{"compound": "ordered In₀.₈₇₅Al₀.₁₂₅As", "space_group": "No. 25", "system": "neutral aluminum on the indium site (site 2 of 5), periodic cell with 32 atoms", "method": "r²SCAN", "mean outward shift of the defect site's first shell of neighbours [Å]": -0.138, "largest shift of a host atom [Å]": 0.142}
{"compound": "CoNi6Ge", "space_group": "Amm2", "system": "far pair", "method": "r2SCAN+rVV10", "density of states within about 0.4 eV of the Fermi level [states/eV per atom]": 0.983, "spin polarisation near the Fermi level [%]": -62.98, "net spin moment of the cell [μB]": 10.52, "largest spin moment on one atom [μB]": 2.120}
{"compound": "magnesium rhodium silicide (Mg₂RhSi)", "space_group": "No. 194", "method": "r2SCAN+rVV10", "density of states within about 0.2 eV of the Fermi level [states/eV per atom]": 0.208}
{"compound": "Ag₉ZnAl₂ intermetallic", "space_group": "No. 123", "system": "palladium substitutional on silver (site 3 of 4), 1 out of 18", "method": "r²SCAN", "remark": "doubtful: the k-mesh, or the interpolation on it, may be too coarse", "lattice constant a [Å]": 4.002, "lattice constant c [Å]": 12.32}
{"compound": "Ga8TeSe5S2", "space_group": "P1", "system": "P substituting for S (site 1 of 2), 1 in 4", "method": "r2SCAN+D3(BJ)", "remark": "doubtful: the moment doesn't fit the electron count, so bands are partly filled on this k-mesh", "theoretical widest gap near the Fermi level [eV]": 0.900, "theoretical gap between filled and empty levels [eV]": 0.000}
{"compound": "ZrTeSe4", "space_group": "C2/m", "system": "sheet, 2 layers", "method": "rev-vdW-DF2", "ionization energy [eV]": 5.7}
{"compound": "FrPbF3", "space_group": "Pm-3m", "system": "In substituting for Pb, 1 in 7", "method": "r2SCAN+rVV10", "net spin moment of the cell [μB]": 1, "largest spin moment on one atom [μB]": 0.243}
{"compound": "potassium yttrium scandium telluride (K₂YScTe₄)", "space_group": "No. 10", "system": "phosphorus substitutional on tellurium (next to 3 K, 1 Sc and 2 Y), 1 out of 16", "method": "r²SCAN", "remark": "doubtful", "substitution energy [eV]": 1.9}
{"compound": "barium lanthanum oxide (BaLaO)", "space_group": "No. 129", "system": "neutral lanthanum on the barium site, 24-atom supercell, referenced to the pure elements", "method": "vdW-DF-cx", "remark": "doubtful: it includes the strain energy of another functional's geometry", "formation energy [eV]": 0.6}
{"compound": "zirconium titanium tin selenide (Zr₂TiSn₂Se₁₀)", "space_group": "No. 12", "system": "isolated sheet, 2 ML", "method": "LDA", "ionization energy [eV]": 5.9}
{"compound": "CrRbC₂O₆", "space_group": "No. 148", "method": "r²SCAN", "lattice constant a [Å]": 4.796, "lattice constant c [Å]": 19.26}
{"compound": "ordered In₀.₂Ga₀.₈As₀.₄Sb₀.₆", "space_group": "No. 119", "method": "PBEsol", "formation energy [eV per atom]": -0.1}